Calculated properties

ZrPdBaTe₃ (P2₁/m) by r2SCAN+rVV10 -> Ba 5d partial density of states at the Fermi level per eV per Ba atom 0.059, Pd 4d partial density of states at the Fermi level per eV per Pd atom 0.17, Zr 4d partial density of states at the Fermi level per eV per Zr atom 0.19, Te 5s partial density of states at the Fermi level per eV per Te atom 0.001, Te 5p partial density of states at the Fermi level per eV per Te atom 0.082
Pd₄RuTi₃ (P4/mmm) by DFT-r2SCAN -> Ti 3d partial density of states at the Fermi level per eV per Ti atom 0.66, Ru 4d partial density of states at the Fermi level per eV per Ru atom 0.17, Pd 4d partial density of states at the Fermi level per eV per Pd atom 0.15